DFT results

optB88-vdW gives SrPbSn2O6 (I-42m) (remark: doubtful: the cell and its end members may not have kept one structure) an enthalpy of mixing ΔH_mix from the I4/mcm end members SrSnO₃ and PbSnO₃ of -1.363 meV atom⁻¹.